DFT results

Compound  Space group  Case  Method  Remark  Result
AlB2-type MnB2  P6/mmm  Cd substituting for Mn, 1 in 8  SevenNet-l3i5 (machine-learned potential)  -  substitution energy 3.88 eV
Nb3Mo3PtAl  R3  Zn substituting for Al, 1 in 4  PET-MAD-S 1.6 (machine-learned potential)  -  substitution energy 1.06 eV
orthorhombic AgGaS2  Pna2_1  (0 1 0) surface plane, 7.9 Å film  HSE  -  electron affinity (EA) 3.78 eV
orthorhombic AgCoF4  Cmmm  Sn_Co center, 1 in 4  r²SCAN  not the ground state  lattice parameter a 7.355 Å; cell length b 7.490 Å; lattice parameter c 3.161 Å; average nearest-neighbor distance at the 6-coordinate dopant site 1.983 Å; lattice volume change on a per-atom basis 5.658 %
monoclinic Se5Sn  C2/m  2D form, 2 layers  r2SCAN+D3(BJ)  -  VBM depth below vacuum 5.98 eV
1T-HfS2  -  -  DFT-LDA  doubtful: it includes the strain energy of another functional's geometry  ΔH_f -1.70 eV/atom
tetragonal CoNi2  I4_1/amd  (0 0 1) surface plane, 5.2 Å film  r²SCAN  -  work function 4.68 eV
tetragonal BaGe4Pd4  I4/m  (1 0 0) surface plane, 8.6 Å film  r²SCAN  -  work function 4.00 eV
trigonal Al4GaInP6  P3m1  neutral In_P center (site 5 of 6), 36-atom cell  r2SCAN+D4  doubtful: the moment doesn't fit the electron count, so bands are partly filled on this k-mesh  total magnetization of the cell 1.75 Bohr magnetons; largest single-site spin moment (m_max) 0.243 Bohr magnetons
monoclinic LaScSe3  P2_1/m  -  r²SCAN  -  V/N 27.4 Å^3/atom
monoclinic La3Ni4Si2  C2/m  -  r2SCAN+rVV10  -  density of states within about 0.2 eV of the Fermi energy 0.744 states/eV per atom
Ga7P3As4  R3  Se substituting for As (site 2 of 2), 1 in 8  r²SCAN  -  lattice parameter a 10.47 Å; lattice parameter c 9.674 Å; average nearest-neighbor distance at the 4-coordinate dopant site 2.553 Å; lattice volume change on a per-atom basis 1.259 %
triclinic CGe15  P1  neutral v_Ge center (site 2 of 15), 32-atom cell, Ge-rich  PET-OMAD-S (machine-learned potential)  -  formation energy 2.46 eV
Mo4ReS9Te  Cm  -  HSE06+D3(BJ)  -  ΔH_f -0.86 eV/atom
orthorhombic LiO6ScTi2  Pmc2_1  neutral v_Li center, 40-atom cell  GGA-PBEsol  -  calculated maximum gap around the Fermi energy 2.879 eV; calculated energy separation between the highest filled and lowest empty states 0.043 eV
tetragonal Ga2Ir4MgSc  P4/mmm  -  r²SCAN  -  density of states within about 0.4 eV of the Fermi energy 0.178 states/eV per atom
monoclinic N4TaTi2Zr  P2/m  O_N center (next to 2 Ta, 3 Ti and 1 Zr), 1 in 16  SevenNet-0 (machine-learned potential)  -  substitution energy -1.14 eV
trigonal Ga4NP2Sb  P3m1  (11-20) surface plane, 7.6 Å film  GGA-PBEsol  -  surface formation energy 0.24 J m⁻²
orthorhombic In2STe2  Fdd2  neutral v_In center, 30-atom cell  HSE  -  calculated maximum gap around the Fermi energy 1.198 eV; calculated energy separation between the highest filled and lowest empty states 1.198 eV; total magnetization of the cell 1 Bohr magnetons; largest single-site spin moment (m_max) 0.322 Bohr magnetons
Pb4SeTe3  Pmmm  neutral Pb vacancy (site 3 of 3), 32-atom cell  GGA-PBEsol  doubtful: the moment doesn't fit the electron count, so bands are partly filled on this k-mesh  calculated energy separation between the highest filled and lowest empty states 0.000 eV
TaVWSi6  Fmm2  (010) surface, 15.8 Å film  WC  -  density of states within about 0.2 eV of the Fermi energy 0.457 states/eV per atom
hexagonal OSc3  P6_3/mcm  neutral v_Sc center, 24-atom cell  OFR2  -  density of states within about 0.4 eV of the Fermi energy 1.098 states/eV per atom
orthorhombic AlRbS2  Ama2  (1 1 0) surface plane, 5.2 Å film  HSE  -  electron affinity (EA) 2.21 eV
NaLi2Ca6N3Se3  C2/m  -  r²SCAN  -  density 3.222 g cm⁻³; mean distance to the closest neighbouring atom 2.396 Å; lattice parameter a 10.78 Å; cell length b 6.771 Å; lattice parameter c 7.923 Å; conventional unit cell angle β 97.26 deg